At the r2SCAN with HSE06 band edges level, Bi on Ta's site in B-Ta2O5 in C2/c (in the growth that favours it most, with chemical potentials relative to the elements of -2.35 eV for Bi and -8.07 eV for Ta) (remark: not checked against measurements) shows an E_form at the VBM (q = +2) of 2.10 eV, an E_form at the VBM (q = 0) of 2.79 eV, an E_form at the VBM (q = -1) of 5.27 eV, an E_form at the VBM (q = -2) of 7.46 eV and an energy of defect formation with the Fermi level at the gap centre of 2.72 eV. At the r2SCAN with HSE06 band edges level, P on Mg's site in MgO in Fm-3m (in the growth that favours it most, with chemical potentials relative to the elements of 0 eV for P and -2.1 eV for Mg) (remark: an unsure finite-size correction; not checked against measurements) shows an E_form at the VBM (q = +3) of -5.99 eV and an energy of defect formation with the Fermi level at the gap centre of 3.82 eV. According to r2SCAN with HSE06 band edges, As_{i} in corundum-type Ga2O3 (in the growth that favours it most, with chemical potentials relative to the elements of 0 eV for As) (remark: a lower state may be missing; not checked against measurements) has an E_form at the VBM (q = +2) of 0.36 eV, an E_form at the VBM (q = +1) of 3.22 eV and an E_form at the VBM (q = -1) of 12.99 eV. At the r2SCAN+rVV10 with HSE06 band edges + a hydrogenic model with r2SCAN's band mass level, interstitial Mg in gamma-InSe in R3m (in the growth that favours it most, with chemical potentials relative to the elements of -1.64 eV for Mg) (remark: a lower state may be missing; not converged with the cell's size; not checked against measurements) shows an E_form at the VBM (q = 0) of 2.02 eV. According to r2SCAN+rVV10 with HSE06 band edges, Fe_{i} in 2H-WSe2 (in the growth that favours it most, with chemical potentials relative to the elements of 0 eV for Fe) (remark: a lower state may be missing; not checked against measurements) has an E_form at the VBM (q = +2) of 1.77 eV, an E_form at the VBM (q = +1) of 1.74 eV, an E_form at the VBM (q = 0) of 2.77 eV, an E_form at the VBM (q = -1) of 4.13 eV and an energy of defect formation with the Fermi level at the gap centre of 2.49 eV. According to r2SCAN with HSE06 band edges, interstitial As in monoclinic HfO2 in P21/c (in the growth that favours it most, with chemical potentials relative to the elements of 0 eV for As) (remark: a lower state may be missing; not checked against measurements) has an E_form at the VBM (q = +2) of 0.14 eV, an E_form at the VBM (q = +1) of 2.31 eV, an E_form at the VBM (q = 0) of 7.02 eV, an E_form at the VBM (q = -1) of 10.53 eV, an E_form at the VBM (q = -2) of 15.15 eV and an E_form at the VBM (q = -3) of 19.15 eV. At the r2SCAN with HSE06 band edges level, As_{N} in monoclinic Al7GaN8 in Cm (an ordered alloy, on the 2a site with 3 Al + 1 Ga neighbours at a mean 1.91 Å, in the growth that favours it most, with chemical potentials relative to the elements of -0.9 eV for As and -1.3 eV for N) (remark: an unsure finite-size correction; not checked against measurements) shows an E_form at the VBM (q = +6) of 2.53 eV and an E_form at the VBM (q = +3) of 3.23 eV. According to r2SCAN+rVV10 with HSE06 band edges, W on Cd's site in wurtzite CdS in P63mc (in the growth that favours it most, with chemical potentials relative to the elements of 0 eV for W and -0.2 eV for Cd) (remark: the defect may not keep this charge in a larger cell; an unsure finite-size correction; not checked against measurements) has an E_form at the VBM (q = +4) of -0.11 eV. At the r2SCAN with HSE06 band edges level, S_{As} in B3 AlAs (in the growth that favours it most, with chemical potentials relative to the elements of -2.07 eV for S and -1.25 eV for As) (remark: not checked against measurements) shows an E_form at the VBM (q = +1) of -0.79 eV, an E_form at the VBM (q = -1) of 3.71 eV and an energy of defect formation with the Fermi level at the gap centre of 0.26 eV. According to r2SCAN with HSE06 band edges + a hydrogenic model with r2SCAN's band mass, Mo_{i} in B20 RuSi (in the growth that favours it most, with chemical potentials relative to the elements of -0.06 eV for Mo) (remark: an unsure finite-size correction; a lower state may be missing; not checked against measurements) has an E_form at the VBM (q = +1) of 6.79 eV and an E_form at the VBM (q = 0) of 7.52 eV. At the r2SCAN with HSE06 band edges level, Ru_{Y} in C-type Y2O3 (on the 8a site with 6 O neighbours at a mean 2.28 Å, in the growth that favours it most, with chemical potentials relative to the elements of 0 eV for Ru and -6.8 eV for Y) (remark: not converged with the cell's size; not checked against measurements) shows an E_form at the VBM (q = +3) of -3.85 eV. At the r2SCAN with HSE06 band edges + a polaron self-interaction correction level, F on O's site in HfZrO4 in P-1 (an ordered alloy, on the 2i site with 1 Hf + 2 Zr + 1 O neighbours at a mean 2.20 Å, in the growth that favours it most, with chemical potentials relative to the elements of -4.97 eV for F and -5.42 eV for O) (remark: not checked against measurements) shows an E_form at the VBM (q = 0) of 0.70 eV.